H/Si(110) (1 H on each first-layer Si), reaction Si-H* + aniline → Si-NHPh* + H2, surface cell area 1.25 nm² by r2SCAN+rVV10 => H-H distance at the transition state (a bond that the reaction forms) 1.01 Å, N-Si distance at the transition state (a bond that the reaction forms) 1.96 Å, Si-H distance at the transition state (a bond that the reaction breaks) 1.84 Å, N-H distance at the transition state (a bond that the reaction breaks) 1.32 Å, lower bound on the transition state's imaginary frequency 1420 cm-1
H-covered Si(001)-2×1, with its top layer of Ge, reaction H* + H* → H2(g) (recombinative desorption) at the two atoms of one dimer (Ge-H and Ge-H), 2.36 nm² supercell by r2SCAN+rVV10 => H-H distance at the transition state (a bond that the reaction forms) 1.03 Å, Ge-H distance at the transition state (a bond that the reaction breaks, shorter of two) 1.74 Å, Ge-H distance at the transition state (a bond that the reaction breaks, longer of two) 1.99 Å, lower bound on the transition state's imaginary frequency 1144 cm-1